According to r2SCAN meta-GGA, Sr2AuIn6 [#164] has a unscreened plasma energy of free electrons of 4.94 eV, a least unscreened plasma energy over polarisations of 4.50 eV, a lowest plasmon of 10.95 eV, a plasmonic quality −ε1/ε2 at 633 nm of 0.74, a sunlight absorbed by an opaque piece of 29 % and a daylight through a 10 nm film of 28 %.